compound & case & method & remark & C_Q (e²qQ/h) of ¹⁷O [MHz] \\
\hline
low-density amorphous InGaZnO₄ (4.75 g/cm³) & O atom (bonded to 3 In and 1 Zn; 3.71 Å from the defect) at an O vacancy holding one H (charge -1; as H on metal; the missing O was bonded to 1 In, 1 Ga and 1 Zn; nearest metals In at 2.0 Å, Zn at 2.0 Å, Ga at 2.0 Å, Ga at 3.0 Å and Zn at 3.7 Å) & HSE06 on r2SCAN geometries & such values missed their lab check; a learned potential made the glass; it may ionize in a larger cell; metals trap two of the electrons, and in HSE06 such forms are almost never as stable as charge +1 & -2.64 \\